Calculated properties

HfPtAuCu (I-4m2) by PET-MAD-S 1.6 (machine-learned potential) (remark: without LO-TO splitting) -> highest optical phonon frequency at Γ 158 cm-1
RbAgPbF6 (P312, #149), on the lattice of CsAgPbF6 by r2SCAN (remark: without LO-TO splitting) -> highest optical phonon frequency at Γ 480 cm-1
ordered Mg0.5Zn0.5SiSb1.5P0.5 (P1, #1), +1.6% uniaxial strain along [001] by PET-MAD-S 1.6+D3(BJ) (machine-learned potential) (remark: without LO-TO splitting) -> highest optical phonon frequency at Γ 424 cm-1
YFe2Si2 (I4/mmm, #139) by LDA (remark: without LO-TO splitting) -> highest optical phonon frequency at Γ 444 cm-1
CdSO4 (Cmcm, #63) by r2SCAN (remark: without LO-TO splitting) -> highest optical phonon frequency at Γ 1199 cm-1
Rb2SeBr4 (I4/mmm, #139) by BLYP (remark: without LO-TO splitting) -> highest optical phonon frequency at Γ 155 cm-1
InGaAl2P4 (Cm), -4.5% biaxial strain in the (001) plane, other dimensions held by r2SCAN (remark: without LO-TO splitting) -> highest optical phonon frequency at Γ 503 cm-1
Li3SbS4 (I-42m) by r2SCAN+D3(BJ)-ATM (remark: without LO-TO splitting) -> highest optical phonon frequency at Γ 397 cm-1
CdSnAs2 (P-4m2, #115) by PBEsol (remark: without LO-TO splitting) -> highest optical phonon frequency at Γ 220 cm-1
MoNi2Al (P4/mmm, #123), +1.5% shear strain between [110] and [001] by r2SCAN (remark: without LO-TO splitting) -> highest optical phonon frequency at Γ 338 cm-1
Ti4ZnSiC2 (P-6m2, #187) by PET-OMat-S (machine-learned potential) (remark: without LO-TO splitting) -> highest optical phonon frequency at Γ 633 cm-1
NaLiTe (P42/mmc, #131) by PET-MAD-S 1.6 (machine-learned potential) (remark: without LO-TO splitting) -> highest optical phonon frequency at Γ 295 cm-1
PbSi3 (P3m1, #156) by r2SCAN (remark: without LO-TO splitting) -> highest optical phonon frequency at Γ 450 cm-1
BaSrCa2Zn (P4/mmm, #123) by PET-OMat-S (machine-learned potential) (remark: without LO-TO splitting) -> highest optical phonon frequency at Γ 188 cm-1
NaInO2 (R-3m, #166) by PBEsol (remark: without LO-TO splitting) -> highest optical phonon frequency at Γ 474 cm-1
φ-AgIn2 (I4/mcm, #140), -2% biaxial strain in the (001) plane by PBEsol (remark: without LO-TO splitting) -> highest optical phonon frequency at Γ 171 cm-1
MAX-phase Nb2GaC, +2.4% biaxial strain in the (11-20) plane by r2SCAN (remark: without LO-TO splitting) -> highest optical phonon frequency at Γ 637 cm-1
HfNi (P4/nmm) by HSE06 (remark: without LO-TO splitting) -> highest optical phonon frequency at Γ 176 cm-1
RbLi2P (R-3m, #166) by PET-MAD-S 1.6 (machine-learned potential) (remark: without LO-TO splitting) -> highest optical phonon frequency at Γ 462 cm-1
Fe2NiRu5 (I4/mmm, #139) by PBEsol (remark: without LO-TO splitting) -> highest optical phonon frequency at Γ 253 cm-1
ScTe (P63/mmc), +1.6% biaxial strain in the (0001) plane by HSE06 (remark: without LO-TO splitting) -> highest optical phonon frequency at Γ 220 cm-1
Al2Cu2S2TeSe (Cm) by PBEsol (remark: without LO-TO splitting) -> highest optical phonon frequency at Γ 382 cm-1
HfRuIrAl (F-43m, #216), -1% uniaxial strain along [111] by PBEsol (remark: without LO-TO splitting) -> highest optical phonon frequency at Γ 296 cm-1
Sr4Pt (P2/m, #10), on the lattice of Ba4Pt by HSE06 (remark: without LO-TO splitting) -> highest optical phonon frequency at Γ 112 cm-1